{"compound": "a-GaZnO (Ga:Zn = 5:1)", "system": "Ga atom (bonded to 5 O at 1.90 to 1.97 Å), pristine, quenched model 3", "method": "HSE06 on r²SCAN geometries", "remark": "such values missed their lab check; a learned potential made the glass", "quadrupole coupling C_Q of ⁷¹Ga [MHz]": 18.5}
{"compound": "a-GaZnO (Ga:Zn = 2:1)", "system": "Ga atom (bonded to 4 O; 2.81 Å from the defect) at an O vacancy (charge 0; the missing O was bonded to 3 Ga; nearest metals Ga at 1.4 Å, Ga at 1.5 Å, Ga at 2.8 Å, Ga at 3.4 Å and Ga at 3.6 Å)", "method": "LAK on r²SCAN geometries", "remark": "such values missed their lab check; a learned potential made the glass; includes a lasting rearrangement of the glass", "quadrupole coupling C_Q of ⁷¹Ga [MHz]": 17.0}
{"compound": "amorphous-phase Ga2O3", "system": "Ga atom (neighbours O at 1.82, 1.85, 1.96 and 1.97 Å; nearest metal Ga at 3.14 Å; 3.32 Å from the defect) at an O vacancy (charge +2; the missing O was bonded to 3 Ga; nearest metals Ga at 1.6 Å, Ga at 2.5 Å, Ga at 2.7 Å, Ga at 3.2 Å and Ga at 3.3 Å)", "method": "LAK on r²SCAN geometries", "remark": "such values missed their lab check; a learned potential made the glass", "quadrupole coupling C_Q of ⁷¹Ga [MHz]": -22.1, "field-gradient asymmetry η": 0.82}